Cu2Zn3(100) (Fdd2), 8.7 Å film by HSEsol → mean density of states in a window of roughly ±0.2 eV centred on EF 0.259 states/eV per atom
W2TiMoTe8 (Pmm2), Bi(Ti), 1 in 4 by N12 → mean density of states in a window of roughly ±0.4 eV centred on EF 0.429 states/eV per atom